Computed values

1. C14H16Cl2GaNP2S2 [P-1]: r²SCAN+rVV10 mean Bader charge (N) -2.15 e, mean Bader charge (H) 0.07 e, mean Bader charge (Ga) 1.48 e, mean Bader charge (C) -0.23 e, mean Bader charge (P) 2.83 e, mean Bader charge (S) -0.83 e
2. AgNiS2 [R-3m]: DFT-r2SCAN mean Bader charge (Ag) 0.31 e, mean Bader charge (Ni) 0.80 e, mean Bader charge (S) -0.55 e
3. Li2ZrSe3 [C2/m]: DFT-HSE06 theoretical band gap 1.73 eV
4. TaAsPCl13 [Cmc21]: DFT-HSE06 theoretical least direct gap 3.95 eV, theoretical band gap with spin-orbit coupling 3.87 eV, theoretical least direct gap with spin-orbit coupling 3.87 eV
5. TlSb(SO4)2 [P-3]: r²SCAN shifted to the HSE06 gap onset of direct absorption at 1 per μm 5.30 eV, theoretical onset above band gap 0.03 eV, onset of direct absorption at 10 per μm 5.35 eV, direct absorption at 589 nm 0.00 per μm, efficiency of an ideal solar cell 0.5 μm thick by direct absorption 0.0 %
6. La6CO3N2 [C2/m]: DFT-r2SCAN states at the Fermi level 0.23 per eV per atom
7. YScCoRu [F-43m]: DFT-r2SCAN volume 17.9 Å³ per atom
8. YbSnBr4 [P2/m]: DFT-HSE06 theoretical least direct gap 2.20 eV, theoretical band gap with spin-orbit coupling 1.54 eV, theoretical least direct gap with spin-orbit coupling 1.54 eV